Calculated properties

| crystal | space group | system | method | formation energy E_f [eV] |
|---|---|---|---|---|
| Sc2Ge2Te5 | P-3m1 | neutral Ge-on-Sc antisite defect, 36-atom supercell, referenced to the pure elements | rev-vdW-DF2 | 2.80 |
| GeSi3O8 | Cmmm | neutral Ge-on-Si antisite defect (site 2 of 2), 24-atom supercell, referenced to the pure elements | GGA-PBEsol | 3.38 |